the surface reaction MoO2I2_ads → MoOI2_ads + O_ads on Mo(110) with 10.7 × 10¹⁴ cm⁻² of preadsorbed NH (surface cell area 1.12 nm²) was studied in rev-vdW-DF2 (remark: the saddle has no imaginary mode on a rigid slab; the layer rearranges into a higher form than its reference, and a lower one may exist), where its Mo-O distance in the transition state (breaking bond) equals 2.87 Å, its net Bader charge on the adsorbate in the transition state equals -2.15 e and its zero-point correction to the forward barrier equals -0.01 eV.